| formula | functional | remark | solute segregation energy from the preferred site in bulk aluminum (negative for binding) [eV] |
|---|---|---|---|
| Mg diffusion along the Σ9 (221)[1-10] STGB in fcc Al | r2SCAN | this method missed its lab check | -0.15 |